orthorhombic CrGaO₈Pt₂ (Cmmm) by DFT-r2SCAN → arithmetic mean of the phonon frequencies 413 1/cm, Debye temperature θ_D from the average phonon frequency 792 K, max. phononic bandgap width 0 1/cm, ZPVE 76.8 meV atom⁻¹, constant-volume specific heat capacity at 298 K 0.333 J/g·K
c-Hf₃N₄ by DFT-r2SCAN → Fröhlich coupling constant α_h 0.88, electron Fröhlich coupling constant 0.63
L12 Rh₃V by DFT-r2SCAN → square root of the per-axis mean-square displacement (MSD) of V at 298 K 0.069 Å, square root of the per-axis mean-square displacement (MSD) of Rh at 298 K 0.058 Å
monoclinic CoGeLi₂S₄ (Pc) by DFT-r2SCAN → computed direct gap E_g^dir 1.61 eV
rhombohedral BiLaO₃ (R3c), free holes by r²SCAN with spin–orbit coupling → S (600 K, doping 1e+18 cm⁻³) 830 μV/K, S (600 K, doping 1e+19 cm⁻³) 631 μV/K, S (600 K, doping 1e+20 cm⁻³) 433 μV/K, S (600 K, doping 1e+21 cm⁻³) 238 μV/K
tetragonal Be₂K₂Na₄O₅ (P4₂/mnm) by DFT-r2SCAN → electronic dielectric constant 2.63, ionic dielectric constant 4.10, refractive index 1.62, birefringence 0.003, sub-bandgap reflectance 0.056, electronic polarizability 14.7 Å³ per formula unit
hexagonal AuGeY (P6₃mc) by DFT-r2SCAN (remark: may be too low, without LO-TO splitting) → max. phonon frequency 221 1/cm
monoclinic P₂PtS₆ (C2), free holes by r²SCAN with spin–orbit coupling (remark: The undoped crystal's own electrons and holes change the coefficient by 10 μV/K or more up to 10¹⁸ per cm³ at 900 K, and the second set's often at heavier doping and lower temperature too. Those values hang on the gap, and on giving electrons and holes the same relaxation time. r2SCAN usually makes a gap too narrow. HSE06 gives these bands a gap of 1.85 eV) → maximum S²σ/τ at 300 K 8.7 ×10¹⁰ W/(m K² s), maximum S²σ/τ at 600 K 20 ×10¹⁰ W/(m K² s), maximum S²σ/τ at 900 K 26 ×10¹⁰ W/(m K² s)